Simulation summary

[PBEsol on HSE06 geometries] cubic AsGa, (As_{Ga}–O_{As}) defect complex, charge 0, spin 1/2, about C3v symmetry, nucleus: Ga with 4 As at 2.45 to 2.49 Å, 6.82 Å from the atom with the most spin, mean of 6 alike (remark: this charge is never the stable one; the cell is far too small for this state; the isotropic part lacks core polarization): isotropic ⁶⁹Ga hyperfine coupling a = 105 MHz, axial ⁶⁹Ga hyperfine coupling b (A∥ = a + 2b) = 1.58 MHz
[transition-state theory on r2SCAN+rVV10] amorphous SiO2 with 1.4 free OH per nm², etch step (*O)SiF3 + H2O(g) → *OH + SiF3(OH)(g) (H2O breaking the last Si-O back bond; once the site has reacted with 2 HF), at the Si that starts bonded to F at 1.56, F at 1.57, F at 1.58 and O at 1.59 Å, whose 1.59 Å bond breaks, 1.45 nm² cell (remark: this method missed its lab check on barriers; a higher saddle may lie on the way; one patch of a glass that a learned potential made; one site of one small amorphous model; the surface is metastable, as it has a lower form): log10 of the rate of crossing the barrier in s⁻¹ (from the gas at 1 Torr, per free site, 25 °C) = -4.2, log10 of the rate of crossing the barrier in s⁻¹ (from the gas at 1 Torr, per free site, 250 °C) = -1.8, log10 of the rate of crossing the barrier in s⁻¹ (from the gas at 1 Torr, per free site, 600 °C) = -0.4, log10 of the rate constant of crossing the barrier in s⁻¹ (from the adsorbed state, 25 °C) = -2.0, log10 of the rate constant of crossing the barrier in s⁻¹ (from the adsorbed state, 250 °C) = 4.3, log10 of the rate constant of crossing the barrier in s⁻¹ (from the adsorbed state, 600 °C) = 7.7
[HSE06] ordered Ga₀.₁₂₅Al₀.₈₇₅N in Cm, no. 8, Li_{Al}, alloy with ordered site occupancy, 2a crystallographic site with 4 adjacent nitrogen atoms, 1.90 Å away on average (remark: a further charge may be stable): highest stable charge = 1 e
[CCSD(T)//ωB97X-D3(BJ)] gas-phase ion-pair formation e⁻ + Mg(NH2)(NEt2) → Mg(NH2)⁻ + NEt2⁺ (rearranged) + e⁻ (remark: not checked against measurements): thermochemical threshold energy at 0 K = 7.17 eV
[r2SCAN+rVV10] β-Si₃N₄(101̄0) with surface densities of 4.5 nm⁻² for NH₂ and 4.5 nm⁻² for NH, band of the C-H stretch of CH3 bonded to N (the lower in wavenumber of 2 such; 3 modes per cell) at the reacting site after the step N-H* + Hf(NMe2)4 → N-Hf(NMe2)3* + HNMe2, 1.3 nm² surface cell (remark: such values missed their lab check in r2SCAN+rVV10; the product may have lower forms): harmonic wavenumber of the band's lowest mode = 2872 cm-1, harmonic wavenumber of the band's highest mode = 2920 cm-1
[ωB97M-V//ωB97X-D3(BJ)] gaseous Mo(SiCl3)F4: ground-state spin multiplicity = 2
[LC-ωPBE-D3(BJ)/SMD//B3LYP-D4] Si–O bond cleavage in SiF₃-OSi(OH)₃ (a cluster model of SiO₂) by HF₂⁻ in aqueous solution, plus 2 explicit H2O, etchant conc. 1 M, proceeding associatively (remark: this method missed its lab check): Gibbs energy of the product complex relative to the separated reactants (25 °C) = -42.4 kJ/mol
[PBEsol on HSE06 geometries] zircon (O₄SiZr), (La_{Zr}–Hᵢ) defect complex, charge +1, spin 1/2, about C1 symmetry, nucleus: La with 8 O at 2.29 to 2.58 Å, part of the defect, 2.58 Å from the atom with the most spin (remark: this charge is never the stable one): net spin on the atom (in its Voronoi cell) = 0.009 electrons
[r2SCAN] HfO₂ in Pca2₁, no. 29, Sc_{Hf}, spin state with total moment 1 μB for defect charge 0 and 0 μB for defect charge -1 (remark: the same atoms are lower as another defect; this method missed its lab check): transition level above valence band (0/-1) = 0.09 eV, transition level below conduction band (0/-1) = 4.85 eV
[r2SCAN-D4//ωB97X-D3(BJ)] gas-phase ScBr₃ + SiF₂ → Sc(SiBrF₂)Br₂ insertion intermediate, singlet spin state, old bonds retained alongside the new (remark: not checked against measurements): enthalpy at 298 K relative to the separated reactants = -103.5 kJ/mol
[binary-encounter-Bethe (BEB) theory on G0W0 levels//ωB97X-D3(BJ)] gaseous BiCl2, name: bismuth dichloride (remark: not checked against measurements): electron-impact ionization rate coefficient (Maxwellian electrons, kT = 2 eV) = 4.9e-16 m³/s, electron-impact ionization rate coefficient (Maxwellian electrons, kT = 3 eV) = 3.6e-15 m³/s, electron-impact ionization rate coefficient (Maxwellian electrons, kT = 5 eV) = 2.1e-14 m³/s, electron-impact ionization rate coefficient (Maxwellian electrons, kT = 10 eV) = 9.9e-14 m³/s
[r2SCAN-D4/SMD//B3LYP-D4 with no outer waters] aqueous conversion of [Sn(C2H3O2)(OH)(H2O)] (distorted trigonal pyramidal, singlet, ligand bound by 1 carboxyl O) to [Sn(C2H3O2)(OH)(H2O)] (seesaw, singlet, ligand bound by 2 carboxyl O), ligand, in any protonation state: acetate (remark: not checked against measurements): standard Gibbs energy change at 25 °C = -0.6 kJ/mol
[HSE06] 4H-CSi, (N_{C}–N_{C}) defect complex, minimum-energy configuration at every charge state (remark: it may have changed its form; not checked against measurements): change in formation energy at +2% biaxial strain in the (001) plane (charge 0) = -396 meV, change in formation energy at +1% strain under uniaxial stress along [100] in the most favourable orientation (charge 0) = -81 meV
[r2SCAN+rVV10] Ge(111) bearing one Cl per top Ge atom, following adsorption of 4.8 Cl per nm², removal of one surface atom as GeCl2(g), 1.25 nm² supercell (remark: not checked against measurements; a rebuilt layer, which a real surface needn't reach; an upper bound): removal energy (at the easiest site found, with any ligands taken from the surface) = 2.02 eV
[RPBE on r2SCAN geometries] interstitial Nb in amorphous Ta₄₀W₃₅Si₂₅, geometry-optimized from the largest cavities, site average (remark: not checked against measurements; a learned potential made the glass; the glass settled further at some sites): solution energy (against bulk Nb) = 1.21 eV
[r2SCAN] a-GaZnO (Ga:Zn = 1:1), Zn atom (neighbours O at 1.95, 1.96, 2.00 and 2.05 Å; nearest metal Zn at 3.04 Å), quenched, defect-free, sample ID 5 (remark: not checked against measurements; a learned potential made the glass): initial-state Zn 1s binding-energy shift (relative to its element's mean in the defect-free film) = -0.15 eV
[HSE06 on r2SCAN geometries] amorphous indium gallium zinc oxide with an atomic ratio of In:Ga:Zn = 1:3:6, O atom (bonded to 2 Ga and 1 Zn; 3.60 Å from the defect) at interstitial H (charge +1; as a hydroxyl; nearest metals Ga at 2.4 Å, Ga at 2.5 Å, Zn at 2.6 Å, Zn at 2.7 Å and Ga at 2.9 Å) (remark: such values missed their lab check; a learned potential made the glass): quadrupole coupling C_Q of ¹⁷O = 5.02 MHz
[optB88-vdW//rev-vdW-DF2] dissociation of adsorbed SiH₃Cl to adsorbed SiH₂Cl and H on Sc/Si-terminated ScSi(010) (unit cell with c < a < b) (remark: not checked against measurements): reaction energy (each species adsorbed separately) = -0.71 eV
[r2SCAN] amorphous indium gallium zinc oxide with an atomic ratio of In:Ga:Zn = 2:1:3, O atom (bonded to 1 In and 3 Zn; 2.47 Å from the defect) at an O vacancy holding one H (charge +1; as H on metal; the missing O was bonded to 1 Ga and 2 Zn; nearest metals Ga at 1.8 Å, Zn at 1.9 Å, Zn at 2.1 Å, Zn at 2.9 Å and Ga at 3.3 Å) (remark: such values missed their lab check; a learned potential made the glass): quadrupole coupling C_Q of ¹⁷O = 1.63 MHz, field-gradient asymmetry η = 0.89
[rev-vdW-DF2] HCO adsorbed on Ru(0001) precovered with 1.3 hfac per nm², 1.59 nm² cell, hfac: hexafluoroacetylacetonate: shortest bond from adsorbate C to surface Ru = 1.99 Å, shortest bond from adsorbate O to surface Ru = 2.13 Å, C-H bond length within the adsorbate = 1.11 Å, C-O bond length within the adsorbate = 1.27 Å
[r2SCAN on HSE06 geometries] HfO₄Si in I4₁/amd, no. 141, (Ti_{Hf}–Y_{Hf}) defect complex, charge 0, spin 1/2, about C1 symmetry, nucleus: Si with 4 O at 1.58 to 1.67 Å, 1.67 Å from the atom with the most spin (remark: the isotropic part lacks core polarization): isotropic ²⁹Si hyperfine coupling a = 19.5 MHz, axial ²⁹Si hyperfine coupling b (A∥ = a + 2b) = -0.64 MHz
[HSE06] cubic AlAs, Cr_{Al}, minimum-energy configuration at every charge state (remark: not checked against measurements): lowest principal value of the elastic dipole (positive if it expands the crystal) (charge -1, Fermi level at the valence band top) = -0.5 eV, middle principal value of the elastic dipole (positive if it expands the crystal) (charge -1, Fermi level at the valence band top) = 3.7 eV, highest principal value of the elastic dipole (positive if it expands the crystal) (charge -1, Fermi level at the valence band top) = 3.7 eV
[r2SCAN+rVV10] ZrO₂ (polar orthorhombic, Pca2_1) with Sr on 3.12% of cation sites and O-site vacancies of which 1.56% of O sites are compensating and 1.56% uncompensated, unstressed, disorder represented by a single Zr₃₁SrO₆₂ quasirandom cell: mean Born effective charge of Sr = 2.72 e, mean Born effective charge of Zr = 5.30 e, mean Born effective charge of O = -2.69 e
[r2SCAN+rVV10] a shorted capacitor of polar (Pca21) Hf0.5Zr0.5O2 (001) between Pt(111) electrodes, 8 cation planes thick, ordered alloy, fcc Pt strained to fit the film, abrupt single-domain model, polarization counted from cubic fluorite (remark: this method missed its lab check; the electrode is strained by up to 5.7%; an electrode reconstructed; includes any change in the interface's bonding): change in the electron barrier on polarization switching (pointing away from the electrode minus toward it) = -0.40 eV, effective screening length = -0.029 Å